Compound	Space group	Theory	Formation enthalpy [eV per atom]	experiment
ZrSnO3	R-3c	DFT (r2SCAN)	-2.54	-
MgGa2As3H3Se	Cmc21	DFT (r2SCAN)	-0.34	-
hexagonal MnTe	-	hybrid DFT (HSE06)	-0.71	formation enthalpy -26.2 kcal/mol (298 K, vaporisation measurements)
In5Sb4Te	I-4	r²SCAN+rVV10	-0.17	-
ScVO4	P-43m	DFT (r2SCAN)	-2.96	-
CaBe2P2	P-3m1	r²SCAN+rVV10	-0.87	-
BaB2C5	C2	DFT (r2SCAN)	-0.26	-
PbTeS3	P212121	DFT (r2SCAN)	-0.23	-
Ca3PbSn2	Cmcm	DFT (r2SCAN)	-0.72	-
Nd2W2O7(TeO3)2	P-1	DFT (r2SCAN)	-2.41	-
Li2Sc3O5	C2/m	DFT (r2SCAN)	-3.21	-
ZrICl	R3m	HSE06+D3	-1.43	-